## Co4 Mg1 O8 (space group C2/m, No. 12)
r²SCAN+U results
mean Bader basin volume (Mg): 4.6 Å³
mean Bader basin volume (Co): 6.9 Å³
mean Bader basin volume (O): 11.8 Å³

## Cl6 Sn1 Tl1 V1 (space group P312, No. 149)
r²SCAN+U+rVV10 results
mean Bader basin volume (Tl): 32.6 Å³
mean Bader basin volume (Sn): 22.2 Å³
mean Bader basin volume (V): 9.5 Å³
mean Bader basin volume (Cl): 32.1 Å³

## Pd7AuSb2 (space group I4/mmm)
r2SCAN results
mean Bader basin volume (Pd): 17.5 Å³
mean Bader basin volume (Au): 17.9 Å³
mean Bader basin volume (Sb): 18.6 Å³

## P1 Te2 Ti2 (space group R-3m, No. 166)
r²SCAN+rVV10 results
mean Bader basin volume (Ti): 10.2 Å³
mean Bader basin volume (P): 22.4 Å³
mean Bader basin volume (Te): 33.9 Å³

## Au1 K1 Te2 (space group P4/mbm, No. 127)
r²SCAN+rVV10 results
mean Bader basin volume (K): 21.9 Å³
mean Bader basin volume (Au): 27.8 Å³
mean Bader basin volume (Te): 40.4 Å³

## ZnBe2F6 (space group C2/c)
r2SCAN results
mean Bader basin volume (Zn): 8.7 Å³
mean Bader basin volume (Be): 1.3 Å³
mean Bader basin volume (F): 14.4 Å³

## In1 Nb6 Ru1 (space group Pm-3, No. 200)
r2SCAN results
mean Bader basin volume (Nb): 16.6 Å³
mean Bader basin volume (Ru): 21.7 Å³
mean Bader basin volume (In): 20.5 Å³

## Ni6 Pt1 Sb1 (space group Fm-3m, No. 225)
r2SCAN results
mean Bader basin volume (Ni): 10.9 Å³
mean Bader basin volume (Pt): 17.0 Å³
mean Bader basin volume (Sb): 16.0 Å³

## Au1 Rb1 S3 Zr1 (space group P21/m, No. 11)
r²SCAN+rVV10 results
mean Bader basin volume (Rb): 26.5 Å³
mean Bader basin volume (Au): 21.6 Å³
mean Bader basin volume (Zr): 12.4 Å³
mean Bader basin volume (S): 28.6 Å³

## Y3PtIn3Ge2 (space group P-62m)
r2SCAN results
mean Bader basin volume (Y): 16.8 Å³
mean Bader basin volume (Pt): 26.1 Å³
mean Bader basin volume (In): 22.3 Å³
mean Bader basin volume (Ge): 28.4 Å³

## Rb2TlInCl6 (space group P21/c)
r²SCAN+rVV10 results
mean Bader basin volume (Rb): 28.5 Å³
mean Bader basin volume (Tl): 30.7 Å³
mean Bader basin volume (In): 13.6 Å³
mean Bader basin volume (Cl): 34.0 Å³

## Au1 Ge1 N2 Ti4 (space group P-6m2, No. 187)
r2SCAN results
mean Bader basin volume (Ti): 9.4 Å³
mean Bader basin volume (Au): 23.2 Å³
mean Bader basin volume (Ge): 20.7 Å³
mean Bader basin volume (N): 11.4 Å³

## Ge2 Ti3 Zr1 (space group I4mm, No. 107)
r2SCAN results
mean Bader basin volume (Zr): 15.7 Å³
mean Bader basin volume (Ti): 13.0 Å³
mean Bader basin volume (Ge): 24.8 Å³

## Ca2 Cu1 O6 Ru1 (space group C2, No. 5)
r²SCAN+U results
mean Bader basin volume (Ca): 11.4 Å³
mean Bader basin volume (Cu): 7.8 Å³
mean Bader basin volume (Ru): 9.4 Å³
mean Bader basin volume (O): 11.9 Å³

## Nb4ZnB (space group P4/mcc)
r2SCAN results
mean Bader basin volume (Nb): 16.1 Å³
mean Bader basin volume (Zn): 15.7 Å³
mean Bader basin volume (B): 11.4 Å³

## K2BaMnBr6 (space group P21/c)
r²SCAN+U+rVV10 results
mean Bader basin volume (K): 22.2 Å³
mean Bader basin volume (Ba): 27.9 Å³
mean Bader basin volume (Mn): 12.4 Å³
mean Bader basin volume (Br): 41.9 Å³

## C18H17F3N2 (space group P-1, No. 2)
r²SCAN+rVV10 results
mean Bader basin volume (C): 10.4 Å³
mean Bader basin volume (H): 6.6 Å³
mean Bader basin volume (N): 11.9 Å³
mean Bader basin volume (F): 15.3 Å³

## SrLaIn (space group P3m1)
r2SCAN results
mean Bader basin volume (Sr): 23.4 Å³
mean Bader basin volume (La): 31.0 Å³
mean Bader basin volume (In): 51.9 Å³

## F6 Hf1 Li2 (space group P-31m, No. 162)
r2SCAN results
mean Bader basin volume (Li): 2.9 Å³
mean Bader basin volume (Hf): 9.7 Å³
mean Bader basin volume (F): 13.7 Å³

## C6H12N4O6 (space group P21/c, No. 14)
r²SCAN+rVV10 results
mean Bader basin volume (C): 6.6 Å³
mean Bader basin volume (H): 3.3 Å³
mean Bader basin volume (O): 16.0 Å³
mean Bader basin volume (N): 18.0 Å³

## Co4 Fe1 Ni8 (space group C2/m, No. 12)
r2SCAN results
mean Bader basin volume (Fe): 10.1 Å³
mean Bader basin volume (Co): 10.5 Å³
mean Bader basin volume (Ni): 10.8 Å³

## Dy3 S4 (space group I-43d, No. 220)
r2SCAN results
mean Bader basin volume (Dy): 15.4 Å³
mean Bader basin volume (S): 24.0 Å³

## GeH4 (space group P212121)
r²SCAN+rVV10 results
mean Bader basin volume (Ge): 17.7 Å³
mean Bader basin volume (H): 11.6 Å³

## Au1 Bi2 Pd1 (space group P-3m1, No. 164)
r2SCAN results
mean Bader basin volume (Pd): 19.5 Å³
mean Bader basin volume (Au): 24.3 Å³
mean Bader basin volume (Bi): 26.5 Å³

## Pd1 Zn8 (space group I4/mmm, No. 139)
r2SCAN results
mean Bader basin volume (Pd): 17.6 Å³
mean Bader basin volume (Zn): 13.4 Å³

## Cu1 Ru1 Y2 (space group Fm-3m, No. 225)
r2SCAN results
mean Bader basin volume (Y): 15.4 Å³
mean Bader basin volume (Ru): 28.6 Å³
mean Bader basin volume (Cu): 20.8 Å³

## F2 Fr1 H1 (space group I4/mcm, No. 140)
r2SCAN results
mean Bader basin volume (Fr): 39.9 Å³
mean Bader basin volume (H): 1.0 Å³
mean Bader basin volume (F): 18.3 Å³

## Ba1 Ca1 S2 (space group R-3m, No. 166)
r²SCAN+rVV10 results
mean Bader basin volume (Ba): 26.4 Å³
mean Bader basin volume (Ca): 14.0 Å³
mean Bader basin volume (S): 34.8 Å³

## LiCdMnCl6 (space group P42nm)
r²SCAN+U results
mean Bader basin volume (Li): 3.7 Å³
mean Bader basin volume (Cd): 16.3 Å³
mean Bader basin volume (Mn): 9.7 Å³
mean Bader basin volume (Cl): 30.0 Å³

## Ga1 Hf1 Ni6 (space group P4/mmm, No. 123)
r2SCAN results
mean Bader basin volume (Hf): 11.8 Å³
mean Bader basin volume (Ni): 11.9 Å³
mean Bader basin volume (Ga): 11.1 Å³

## La1 P2 Zr1 (space group R-3m, No. 166)
r2SCAN results
mean Bader basin volume (La): 21.4 Å³
mean Bader basin volume (Zr): 14.3 Å³
mean Bader basin volume (P): 27.1 Å³

## Ca2 Ir3 Ni1 (space group R-3m, No. 166)
r2SCAN results
mean Bader basin volume (Ca): 12.1 Å³
mean Bader basin volume (Ni): 13.9 Å³
mean Bader basin volume (Ir): 21.4 Å³